Computed values

Li2TlGe (space group #225) | r2SCAN meta-GGA | density 6.76 g/cm³ | energy above competing phases 75 meV/atom | cohesive energy 2.49 eV/atom | states at Fermi level 0.27 per eV per atom
LiScPd2 (space group #225) | r2SCAN meta-GGA | density 6.99 g/cm³ | cohesive energy 4.17 eV/atom | states at Fermi level 0.446 per eV per atom
RbGaBr4 (space group #62) | r2SCAN+rVV10 | density 3.77 g/cm³ | energy above competing phases 11 meV/atom | cohesive energy 2.99 eV/atom
Y3MgRu2 (space group #123) | r2SCAN meta-GGA | density 6.04 g/cm³ | energy above competing phases -4 meV/atom | cohesive energy 4.75 eV/atom | states at Fermi level 0.59 per eV per atom
ZnBeSi2O6 (space group #148) | r2SCAN+rVV10 | density 2.87 g/cm³ | energy above competing phases 173 meV/atom | cohesive energy 5.84 eV/atom
YRu2Si2 (space group #139) | r2SCAN meta-GGA | density 6.97 g/cm³ | energy above competing phases -171 meV/atom | cohesive energy 6.18 eV/atom | states at Fermi level 0.42 per eV per atom
Ca3Zn6Ga5 (space group #44) | r2SCAN meta-GGA | density 5.53 g/cm³ | energy above competing phases 45 meV/atom | cohesive energy 2.46 eV/atom | states at Fermi level 0.30 per eV per atom
ThP2 (space group Pnma) | r2SCAN meta-GGA | density 7.39 g/cm³ | energy above competing phases 31 meV/atom | cohesive energy 5.48 eV/atom | states at Fermi level 0.10 per eV per atom
Sr2UN3Br (space group #194) | r2SCAN meta-GGA | density 6.06 g/cm³ | energy above competing phases -80 meV/atom | cohesive energy 5.20 eV/atom
Au2HgP2 (space group #63) | r2SCAN+rVV10 | density 10.57 g/cm³ | energy above competing phases -72 meV/atom | cohesive energy 3.26 eV/atom | states at Fermi level 0.01 per eV per atom
CsLiCl2 (space group #129) | r2SCAN+rVV10 | density 3.16 g/cm³ | energy above competing phases 3 meV/atom | cohesive energy 3.49 eV/atom
antiperovskite Ti3InN | r2SCAN meta-GGA | density 6.13 g/cm³ | energy above competing phases 28 meV/atom | cohesive energy 5.22 eV/atom | states at Fermi level 0.43 per eV per atom [lab value: density = 6.15 g/cm³ (cubic, X-ray density)]
LiBaBi (space group #129) | r2SCAN+rVV10 | density 6.07 g/cm³ | cohesive energy 3.16 eV/atom
TiF2 (space group P-3m1), no spin | r2SCAN+rVV10 | density 4.23 g/cm³ | cohesive energy 5.21 eV/atom | states at Fermi level 0.281 per eV per atom [lab value: TiF2 (phase not stated): density = 3.79 g/cm³ (powder, 298 K)]
BaTaNbO6 (space group P3c1) | r2SCAN meta-GGA | density 5.99 g/cm³ | energy above competing phases 14 meV/atom | cohesive energy 6.91 eV/atom
KSrTa2O6 (space group P4/mmm) | r2SCAN meta-GGA | density 7.53 g/cm³ | energy above competing phases 3 meV/atom | cohesive energy 6.64 eV/atom | states at Fermi level 0.18 per eV per atom